{"formula": "polar orthorhombic ZrO2 (space group Pca2_1) with compensating V_O on 3.12% of O sites and Y on 12.5% of cation sites, the dopants filling adjacent cation planes normal to the b axis in turn", "case": "0 GPa, relaxed Zr28Y4O62 supercell, single domain, 1-axis on the long axis, 3-axis on the polarization vector as defined from cubic fluorite", "xc": "r2SCAN+rVV10", "remark": "not checked against measurements; the polar phase is strongly distorted", "stiffness matrix element C11 [GPa]": 335, "stiffness matrix element C22 [GPa]": 392, "stiffness matrix element C33 [GPa]": 388, "stiffness matrix element C23 [GPa]": 132, "stiffness matrix element C13 [GPa]": 105, "stiffness matrix element C12 [GPa]": 125}
{"formula": "InGaZnO4 in the amorphous state", "case": "O atom (bonded to 2 Ga; to 1 In and 2 Ga without the defect; 1.56 Å from the defect) at interstitial H (charge -1; as a hydroxyl; nearest metals Ga at 2.4 Å, Ga at 2.5 Å, Ga at 2.7 Å, In at 2.8 Å and Ga at 2.9 Å)", "xc": "r²SCAN", "remark": "such values missed their lab check; a learned potential made the glass; it may ionize in a larger cell; metals trap two of the electrons, and in HSE06 such forms are almost never as stable as charge +1", "C_Q(¹⁷O) [MHz]": -3.62, "electric field gradient asymmetry parameter": 0.55}
{"formula": "the gas-phase reaction BH2N(C(CH3)(NCH3))(CH3) → CH3NC(CH3)NCH2 + BH3", "xc": "transition-state theory on ωB97M-V//PBE0-D3(BJ) with Lindemann falloff", "remark": "this method missed its lab check on main-group rates; the saddle lies below the separated products", "log10 of the upper limit to the rate constant in s⁻¹ at 300 °C in 100 Pa of N2": -6.2}
{"formula": "an isolated pair of neutral Co and In atoms", "case": "lowest electronic state found", "xc": "scalar-relativistic r2SCAN", "E(HOMO) at a distance of 0.3 Å [eV]": -6.36, "E(HOMO) at a distance of 0.35 Å [eV]": -3.20, "E(HOMO) at a distance of 0.4 Å [eV]": -6.15, "E(HOMO) at a distance of 0.45 Å [eV]": -6.06, "E(HOMO) at a distance of 0.5 Å [eV]": -5.21, "E(HOMO) at a distance of 0.6 Å [eV]": -4.89}
{"formula": "the gas-phase dissociative electron attachment e⁻ + GaMeCl2 → GaCl2⁻ + CH3", "xc": "B2GP-PLYP-D3(BJ)//ωB97X-D3(BJ)", "remark": "not checked against measurements", "thermodynamic threshold energy at 0 K [eV]": 0.14}
{"formula": "gas-phase reaction Nb(NtBu)Br3 → Nb(NtBu)Br2 + Br", "xc": "a collision-limit estimate on PBE0-D3(BJ)", "remark": "not checked against measurements", "log10 of the upper-bound first-order rate constant (s⁻¹) in the high-pressure limit at 200 °C": -23.5, "log10 of the upper-bound first-order rate constant (s⁻¹) in the high-pressure limit at 300 °C": -16.2, "log10 of the upper-bound first-order rate constant (s⁻¹) in the high-pressure limit at 400 °C": -11.0}
{"formula": "beta-silicon nitride", "sg": "P63/m", "case": "vacancy-silicon pair (V_N–Si_N), N sites: CN = 3 to Si, d_avg = 1.73 Å, and CN = 3 to Si, d_avg = 1.74 Å, M = 0 μB (q = +2), 1 μB (q = +1), metastable at q = +1", "xc": "HISS", "remark": "such values missed their lab check", "PL FWHM (0 K, electron capture, initial charge +2) [eV]": 0.55, "emission FWHM at 0 K for hole capture in charge state +1 [eV]": 0.56}
{"formula": "freestanding ZrO2 membrane with (110) faces and 2 cation layers, derived from the tetragonal P42/nmc polymorph", "case": "orientation given in the axes of a 3.6 × 3.6 × 5.2 Å cell, both faces clean, constrained to its original symmetry", "xc": "one-shot HSE06 on r2SCAN+rVV10 orbitals and geometries", "remark": "not checked against measurements; keeps its phase only while its symmetry is held", "surface formation energy (mean of both faces) [J m-2]": 2.62, "total energy relative to the bulk m-phase (P21/c) [meV per cation]": 2258.1}
{"formula": "gas-phase ion-pair dissociation e⁻ + CH3F → CH3⁺ + F⁻ + e⁻", "xc": "ωB97M-V//ωB97X-D3(BJ)", "remark": "not checked against measurements", "thermodynamic threshold energy at 0 K [eV]": 11.13}
{"formula": "gaseous Al(OiPr)2", "case": "name: diisopropoxoaluminium", "xc": "ωB97X-D3(BJ)", "Al Hirshfeld charge [e]": 0.46, "Hirshfeld charge on each isopropoxo ligand [e]": -0.23, "Hirshfeld spin density on Al": 0.85, "lowest Hirshfeld spin population on one isopropoxo ligand": 0.06, "highest Hirshfeld spin population on one isopropoxo ligand": 0.09}
{"formula": "bare Si(100), with buckled dimers (p(2×2))", "case": "surface Si atom (bonded to 3 Si, and to Cl of the adsorbate; 0.4 Å below the adsorbate-free surface's top heavy atom; one of 3 alike) beside reacted GaCl3 (split into Ga (on Si) and 3 × Cl (on Si)), coverage 0.85 per nm²", "xc": "r2SCAN on r2SCAN+rVV10 geometries", "remark": "other products may be lower", "Bader effective charge of silicon in the ground state [e]": 0.50, "Bader charge of Si with the core hole (hole charge included) [e]": -0.58, "range of initial-state Si 2p3/2 core-level shifts among like atoms (max − min) [eV]": 0.17}
{"formula": "gaseous InH3(C2H4)", "case": "name: (ethylene)trihydridoindium", "xc": "ωB97X-D3(BJ)", "distance from central In to ligand H [Å]": 1.725, "distance from central In to ligand C [Å]": 2.809, "smallest C2H4-In-H angle [degrees]": 93, "largest C2H4-In-H angle [degrees]": 95, "H-In-H bond angle (min.) [degrees]": 119, "∠(H–In–H)_max [degrees]": 120}
{"formula": "gaseous SI2", "case": "name: sulfur diiodide", "xc": "r2SCAN-D4//ωB97X-D3(BJ)", "adiabatic ionization potential [eV]": 8.42}
{"formula": "amorphous SiO2 with 4.1 OH per nm²", "case": "reaction O-[C3H9Si]* + Ta(NMe2)5 → O-Ta(NMe2)4* + [C3H9Si]NMe2 (Ta(NMe2)5 = pentakis(dimethylamido)tantalum) at a full inhibitor layer of (dimethylamino)trimethylsilane (bound by SiMe3(NMe2) + H* → SiC3H9* + C2H7N; 2.8 per nm²), less one molecule per cell,, 1.45 nm² cell, gas at 10 Pa", "xc": "transition-state theory on r2SCAN+rVV10", "remark": "not checked against measurements; a higher saddle may lie on the way; one patch of a glass that a learned potential made; the slab has a lower form; with estimated vibrations", "log₁₀ of the net reaction rate per surface site (s⁻¹) at 150 °C, side reactions ignored": -32.3, "log₁₀ of the net reaction rate per surface site (s⁻¹) at 250 °C, side reactions ignored": -27.0, "log₁₀ of the net reaction rate per surface site (s⁻¹) at 350 °C, side reactions ignored": -23.4}
{"formula": "In2O3 in the amorphous state", "case": "In atom (bonded to 6 O; 2.57 Å from the defect) at interstitial H (charge +1; as a hydroxyl; nearest metals In at 2.6 Å, In at 2.6 Å, In at 2.7 Å, In at 3.1 Å and In at 3.3 Å)", "xc": "r²SCAN", "remark": "not checked against measurements; a learned potential made the glass; without the cell's charged background, about 0.2 eV higher per unit of positive charge; with the core hole its sign may differ", "initial-state contribution to the In 1s binding energy shift from the average over In atoms in the defect-free film [eV]": 0.04, "In 1s binding energy shift in the initial-state approximation, relative to the same atom without the defect [eV]": 0.28}
{"formula": "Ru (0001), bare", "case": "reaction [CHO2]* + Hf(NMe2)4 → NMe2* + [CHO2]Hf(NMe2)3* (Hf(NMe2)4 = tetrakis(dimethylamido)hafnium) at a full inhibitor layer of HCOOH (bound by HCOOH → CHO2* + ½ H2; 7.6 per nm²), supercell area 1.57 nm², p_gas = 10 Pa", "xc": "transition-state theory on r2SCAN+rVV10", "remark": "not checked against measurements; an inhibitor lifts off the surface, over an unknown barrier; includes a rearrangement of the surface; with estimated vibrations", "log₁₀ of the net reaction rate per surface site (s⁻¹) at 150 °C, side reactions ignored": -21.7, "log₁₀ of the net reaction rate per surface site (s⁻¹) at 250 °C, side reactions ignored": -18.9, "log₁₀ of the net reaction rate per surface site (s⁻¹) at 350 °C, side reactions ignored": -16.9}